Simulation summary

When monoclinic Se₅S (space group C2) (temperature: 600, bands: hse06, carriers: holes, doping: 19) is calculated with AMSET without the carriers' screening of phonons (r2SCAN's bands fitted to HSE06's, with spin-orbit coupling), the polar optical phonon scattering rate of holes in the pure crystal at 600 K is 42.2 per ps and the AMSET thermopower at 600 K for 10¹⁹ cm⁻³ hole doping is 496 μV K⁻¹.
When cubic Ta₂CrCo₂₀B₆ (space group Fm3̄m) is calculated with r2SCAN (remark: the magnetic order is undecided), the net spin moment is 0.62 μB/atom.